Simulation summary

the gas-phase protolysis GeCl4 + (CH3)3CNH2 → GeCl3NHC(CH3)3 + HCl; ωB97X-D3(BJ); bond length r(Ge–Cl) (reactant 1, reacting bond) 2.11 Å; first-reactant Mayer bond order for the Ge–Cl bond that undergoes reaction 1.12; Hirshfeld atomic charge on germanium in reactant 1 0.42 e; length of the reacting H–N bond in the second reactant 1.02 Å; Mayer bond order in reactant 2 of the H–N bond involved in the reaction 0.99
the transition state of the gas-phase ligand exchange PtCl2(CO)2 + GeH4 → PtHCl(CO)2 + GeH3Cl, singlet path, step 1 of 2; ωB97X-D3(BJ); d(Ge–Cl) for the bond formed by the reaction 3.33 Å; bond order (Mayer) of the Ge–Cl bond formed on going from reactants to products 0.00
the transition state of the gas-phase ligand exchange Ta(CH3)3Cl2 + GeH4 → TaH(CH3)3Cl + GeH3Cl, singlet path; ωB97X-D3(BJ); incipient Ge–Cl bond distance 2.41 Å; Ge–Cl Mayer bond order (forming bond) 0.54